Crystal; System; Theory; Remark; Result
Zn/O co-substituted wurtzite Al0.67Sc0.33N (2.08% of cation sites Zn, 2.08% of anion sites O); zero stress, single Al31Sc16ZnN47O SQS, homogeneous polarization switching via the nonpolar h-BN-like phase; HSE06 on r²SCAN+rVV10 geometries; -; calculated E_g (at the transition state) 2.90 eV
antipolar Pbca phase of Hf0.75Zr0.25O2 with 6.25% Ti substitution on the cation sublattice; fully relaxed Hf23Zr7Ti2O64 supercell, one special quasi-random structure; HSE06 on r²SCAN+rVV10 geometries; not checked against measurements; calculated E_g (counting any defect levels) 4.67 eV
antipolar orthorhombic (Pbca) Hf0.5Zr0.5O2 with Ga on 12.5% of the cation sites and compensating vacancies on 3.12% of the O sites; clamped to the polar phase's (111) plane at -2% biaxial strain, in its own lowest orientation, one quasi-random Hf14Zr14Ga4O62 cell; LDA; not checked against measurements; calculated E_g (counting any defect levels) 3.82 eV
polar o-HfO2 with 6.25% of the cations replaced by La and 1.56% of the O sites left vacant as compensation; on a (001) polar-phase template at +2% epitaxial strain, in its own energetically favored orientation, one Hf30La2O63 quasirandom configuration; PBEsol; not checked against measurements; calculated E_g (counting any defect levels) 3.55 eV
polar orthorhombic (Pca21) Hf0.5Zr0.5O2 with Ba on 6.25% of the cation sites and Nb on 12.5% of the cation sites; stress-free, one quasi-random Hf13Zr13Nb4Ba2O64 cell, lowest unconstrained path found for polarization reversal in 32 formula units; HSE06 on r²SCAN+rVV10 geometries; the saddle is unconfirmed; calculated E_g (at the transition state) 4.34 eV
polar o-Hf0.25Zr0.75O2 with 6.25% of the cations replaced by La and 1.56% of the O sites left vacant as compensation; unstressed, a single quasi-random Zr23Hf7La2O63 supercell, uniform P reversal in which polar and spacer layers trade places; HSE06 on r²SCAN+rVV10 geometries; -; calculated E_g (at the transition state) 5.19 eV
a bilayer of PtSSe (S-Pt-Se from the bottom) on HfS2 in AbC AbC stacking; sites lettered from the bottom, anions in capitals, strained to a common lattice; rev-vdW-DF2 with spin-orbit coupling; not checked against measurements; calculated E_g 0.67 eV
perovskite (BaZrO3)_8 cell with In occupying 1 and Nb occupying 1 of the Zr positions; most stable of the configurations tested, unstressed P-1 structure; r²SCAN+rVV10; "not checked against measurements; its symmetry isn't settled"; calculated E_g 2.95 eV
wurtzite-type GaN with zinc substituted on 16.7% and zirconium on 16.7% of the cation sites; (0001) film, equibiaxial strain 0%, one SQS realization (Ga32Zn8Zr8N48), lowest unconstrained path found for polarization switching in 48 f.u.; HSE06 on r²SCAN+rVV10 geometries; -; calculated E_g (at the transition state) 2.60 eV
bilayer of GaSe-type Ga2SSe (Se-Ga-Ga-S from the bottom) on PtSe2 in AbC AbbA stacking; stacking notation starts at the bottom, capitals mark anions, common in-plane lattice imposed on the layers; rev-vdW-DF2; not checked against measurements; calculated E_g 1.14 eV
vacancy-compensated Ba-doped Hf0.25Zr0.75O2 (monoclinic, P21/c) with 3.12% Ba on cation sites and 1.56% vacancies on O sites; fully relaxed Zr24Hf7BaO63 supercell, one special quasi-random structure; PBEsol; not checked against measurements; calculated E_g (counting any defect levels) 3.66 eV
bilayer of GaSe-type Ga2SeTe (Te-Ga-Ga-Se from the bottom) on ZrSe2 in AbC BccB stacking; stacking notation starts at the bottom, capitals mark anions, common in-plane lattice imposed on the layers; HSE06 on r²SCAN+rVV10 geometries; not checked against measurements; calculated E_g 0.40 eV
Ba-substituted Ruddlesden-Popper Sr5Ti4O13 (2 Ba on Sr sites per 2 f.u.); lowest arrangement found, stress-free, space group Cc; PBEsol; not checked against measurements; calculated E_g 1.74 eV
wurtzite-type Al0.75Sc0.25N with calcium substituted on 4.17% and hafnium on 4.17% of the cation sites; zero stress, single Al32Sc12Hf2Ca2N48 SQS, homogeneous polarization switching via the nonpolar h-BN-like phase; HSE06 on r²SCAN+rVV10 geometries; -; calculated E_g (at the transition state) 2.99 eV
rock salt AlN with Ca on 12.5% of the cation sites and Sn on 12.5% of the cation sites; stress-free, one quasi-random Al36Ca6Sn6N48 cell; HSE06 on r²SCAN+rVV10 geometries; this method missed its lab check; calculated E_g (counting any defect levels) 3.46 eV
AlN in the flat-layer P6_3/mmc-type hexagonal structure (planarity imposed), 33.3% of cation sites occupied by Y; lattice-matched in plane to wurtzite (0001), biaxially strained by -2%, one SQS supercell (Al32Y16N48); HSE06 on r²SCAN+rVV10 geometries; this method missed its lab check; calculated E_g (counting any defect levels) 3.13 eV
polar o-ZrO2 with 6.25% of the cations replaced by La and 1.56% of the O sites left vacant as compensation; on a (001) polar-phase template at +1% epitaxial strain, in its own energetically favored orientation, one Zr30La2O63 quasirandom configuration; PBEsol; not checked against measurements; calculated E_g (counting any defect levels) 3.41 eV
rocksalt-structured MgO/CaO superlattice with (111) interfaces; 3/1 cation-plane stacking, zero stress, R-3m symmetry; DD-PBE0 on r²SCAN+rVV10 geometries; not checked against measurements; calculated E_g 7.27 eV
monoclinic (P21/c) Hf0.5Zr0.5O2 with La on 6.25% of the cation sites and Ta on 6.25% of the cation sites; clamped to the polar phase's (001) plane at -2% biaxial strain, in its own lowest orientation, one quasi-random Hf14Zr14La2Ta2O64 cell; HSE06 on r²SCAN+rVV10 geometries; not checked against measurements; calculated E_g (counting any defect levels) 5.16 eV
rock salt Al0.67Sc0.33N with Mg on 4.17% of the cation sites and Hf on 4.17% of the cation sites; stress-free, one quasi-random Al28Sc16Hf2Mg2N48 cell; HSE06 on r²SCAN+rVV10 geometries; this method missed its lab check; calculated E_g (counting any defect levels) 2.36 eV
Y/W co-substituted anatase TiO2 with 2 Y and 1 W on the Ti sublattice per 16 f.u.; lowest in energy of the arrangements tried, cell shape and volume relaxed, space group P1; HSE06 on r²SCAN+rVV10 geometries; not checked against measurements; calculated E_g 3.66 eV
monoclinic P21/c HfO2 co-doped with Mg (6.25%) and Nb (12.5%) on the cation sublattice; fully relaxed Hf26Nb4Mg2O64 supercell, one special quasi-random structure; HSE06; not checked against measurements; calculated E_g (counting any defect levels) 4.62 eV
polar Pca2₁ phase of Hf0.5Zr0.5O2 with 3.12 cat.% Sr and 3.12 cat.% W; zero pressure, single Hf15Zr15SrWO64 SQS realization, uniform (no nucleation or domain walls) switching through the tetragonal phase; HSE06 on r²SCAN+rVV10 geometries; -; calculated E_g (at the transition state) 4.36 eV
polar Pca2₁ phase of ZrO2 with 3.12 cat.% Ge and 3.12 cat.% Ce; fully relaxed Zr30GeCeO64 supercell, one special quasi-random structure; HSE06 on r²SCAN+rVV10 geometries; not checked against measurements; calculated E_g (counting any defect levels) 3.99 eV
monoclinic P21/c HfO2 co-doped with La (6.25%) and V (6.25%) on the cation sublattice; fully relaxed Hf28La2V2O64 supercell, one special quasi-random structure; HSE06; not checked against measurements; calculated E_g (counting any defect levels) 3.61 eV
AlN in the flat-layer P6_3/mmc-type hexagonal structure (planarity imposed), 8.33% of cation sites occupied by Fe; fully relaxed Al44Fe4N48 supercell, one special quasi-random structure; r²SCAN+rVV10; the same calculation in HSE06 missed its lab check; calculated E_g (counting any defect levels) 0.70 eV
wurtzite-type ZnO with lithium substituted on 8.33% and aluminum on 8.33% of the cation sites; zero external stress, single Zn40Li4Al4O48 SQS cell, lowest-lying free (unconstrained) switching path found, 48-f.u. cell; HSE06 on r²SCAN+rVV10 geometries; -; calculated E_g (at the transition state) 2.69 eV
wurtzite-type GaN with calcium substituted on 8.33% and silicon on 8.33% of the cation sites; (0001) film, equibiaxial strain -2%, one SQS realization (Ga40Ca4Si4N48), lowest unconstrained path found for polarization switching in 48 f.u.; HSE06 on r²SCAN+rVV10 geometries; -; calculated E_g (at the transition state) 2.95 eV
dual cation-doped m-HfO2 (P21/c) with La on 3.12% and Y on 3.12% of cation sites and charge-compensating vacancies on 1.56% of O sites; fully relaxed Hf30LaYO63 supercell, one special quasi-random structure; HSE06; not checked against measurements; calculated E_g (counting any defect levels) 5.17 eV
superlattice of alternating (100) layers of anatase TiO2 and HfO2; 2/1 cation-plane stacking, zero stress, C2/m symmetry; LDA; "not checked against measurements; functionals give different space groups"; calculated E_g 2.37 eV
La:Hf0.25Zr0.75O2 in the antipolar Pbca phase, 12.5 cation% La, with compensating V_O on 3.12% of O sites; fully relaxed Zr21Hf7La4O62 supercell, one special quasi-random structure; HSE06 on r²SCAN+rVV10 geometries; not checked against measurements; calculated E_g (counting any defect levels) 5.33 eV
antipolar orthorhombic (Pbca) Hf0.5Zr0.5O2 with Y on 6.25% of the cation sites and Ta on 6.25% of the cation sites; clamped to the polar phase's (001) plane at +2% biaxial strain, in its own lowest orientation, one quasi-random Hf14Zr14Y2Ta2O64 cell; LDA; not checked against measurements; calculated E_g (counting any defect levels) 3.56 eV